Calculated properties

r2SCAN meta-GGA gives an In atom (neighbours O at 2.00, 2.04, 2.06 and 2.18 Å; nearest metal In at 3.30 Å; 2.56 Å from the defect) at interstitial H (charge +1; as a hydroxyl; nearest metals Zn at 2.4 Å, Zn at 2.4 Å, In at 2.6 Å, Ga at 2.7 Å and In at 2.9 Å) in amorphous In-Ga-Zn-O (In:Ga:Zn = 5:1:6) (remark: not checked against measurements; a learned potential made the glass; without the cell's charged background, about 0.2 eV higher per unit of positive charge; with the core hole its sign may differ) an initial-state In 1s binding-energy shift (relative to its element's mean in the defect-free film) of 0.46 eV and an initial-state In 1s binding-energy shift (relative to the same atom without the defect) of 0.55 eV.
r2SCAN meta-GGA predicts that an In atom (bonded to 5 O; 3.89 Å from the defect) at an O vacancy (charge +2; the missing O was bonded to 2 In and 1 Ga; nearest metals Ga at 2.0 Å, In at 2.2 Å, In at 2.6 Å, In at 3.0 Å and Ga at 3.4 Å) in In-Ga-O in the amorphous phase (In:Ga at. ratio 2:1) (remark: not checked against measurements; a learned potential made the glass; without the cell's charged background, about 0.2 eV higher per unit of positive charge; with the core hole its sign may differ) has an initial-state In 1s binding-energy shift (relative to its element's mean in the defect-free film) of -0.19 eV and an initial-state In 1s binding-energy shift (relative to the same atom without the defect) of 0.08 eV.